First-principles data

Ba-Pt compound Ba₂Pt (space group Cmcm), (111) surface plane | DFT (PBE) | work function 2.17 eV
Cs4Li3F7 (space group C2/c) | DFT (r2SCAN) | depth of the self-trapped hole's level 4.77 eV | hole self-trapping energy 1.61 eV